Simulation summary

Ti4C3 (space group R3m, #160), in the Mo4C3 lattice by GGA-PBEsol => mean distance to the nearest neighbour 2.065 Å, mean distance from the Ti site to its first shell of neighbours 2.112 Å
PbGe12Si3 (space group P3m1, #156) by HSE => formation energy 0.09 eV per atom